Calculated properties

We ran r2SCAN-D4//ωB97X-D3(BJ) on gas-phase ligand exchange between RuCl₄ and AlH(CH₃)₂ to form RuHCl₃ and Al(CH₃)₂Cl (remark: not checked against measurements; a ground state's spin is unsure) and found that its heat of reaction ΔH at 298 K is -145.9 kJ/mol.
We ran PW6B95-D3(BJ)//ωB97X-D3(BJ) on gas-phase ligand exchange between Sn(CH₃)Cl and Al(CH₃)₃ to form Sn(CH₃)₂ and Al(CH₃)₂Cl (remark: not checked against measurements) and found that its heat of reaction ΔH at 298 K is -4.9 kJ/mol.
We ran ωB97M-V//ωB97X-D3(BJ) on the reaction of Si(CH₃)₄ with CH₃CH₂OH to form Si(CH₃)₃(OCH₂CH₃) and CH₄ in the gas phase and found that its heat of reaction ΔH at 298 K is -109.7 kJ/mol, its ΔG of reaction at 100 °C and 1 bar is -106.1 kJ/mol, its ΔG of reaction at 200 °C and 1 bar is -104.1 kJ/mol, its ΔG of reaction at 300 °C and 1 bar is -102.0 kJ/mol and its ΔG of reaction at 400 °C and 1 bar is -99.6 kJ/mol.
When gas-phase ligand exchange between SiH₂F₂ and BH₃ to form SiH₃F and BH₂F is calculated with CCSD(T)//ωB97X-D3(BJ) (remark: not checked against measurements), the heat of reaction ΔH at 298 K is 5.7 kJ/mol.
When vapor-phase SiF₂ insertion into a bond of Ta(CH₃)₃Cl₂ producing Ta(SiClF₂)(CH₃)₃Cl is calculated with PBE0-D3(BJ)//ωB97X-D3(BJ) (remark: the same calculation in ωB97M-V missed its lab check on transition metals' reaction enthalpies), the heat of reaction ΔH at 298 K is -89.2 kJ/mol.
We ran ωB97M-V//ωB97X-D3(BJ) on the silyl-transfer reaction MoBr₄ + SiH₂Cl₂ → Mo(SiHCl₂)Br₃ + HBr in the gas phase (remark: not checked against measurements) and found that its heat of reaction ΔH at 298 K is 78.5 kJ/mol, its ΔG of reaction at 100 °C and 1 bar is 81.3 kJ/mol, its ΔG of reaction at 200 °C and 1 bar is 82.6 kJ/mol, its ΔG of reaction at 300 °C and 1 bar is 83.7 kJ/mol and its ΔG of reaction at 400 °C and 1 bar is 84.9 kJ/mol.
We ran PBE0-D3(BJ)//ωB97X-D3(BJ) on gas-phase CH₄ activation by Mo(CH₂CHCHCH₂)₂ through oxidative addition to yield MoH(CH₂CHCHCH₂)₂(CH₃) (remark: the same calculation in ωB97M-V missed its lab check on transition metals' reaction enthalpies) and found that its heat of reaction ΔH at 298 K is -13.7 kJ/mol.
When the reaction of WO(CH₃O)₃Cl with CH₃OH to form WO(CH₃O)₄ and HCl in the gas phase is calculated with ωB97M-V//ωB97X-D3(BJ) (remark: this method missed its lab check on transition metals' reaction enthalpies), the heat of reaction ΔH at 298 K is 17.3 kJ/mol, the ΔG of reaction at 100 °C and 1 bar is 29.5 kJ/mol, the ΔG of reaction at 200 °C and 1 bar is 32.9 kJ/mol, the ΔG of reaction at 300 °C and 1 bar is 36.1 kJ/mol and the ΔG of reaction at 400 °C and 1 bar is 39.2 kJ/mol.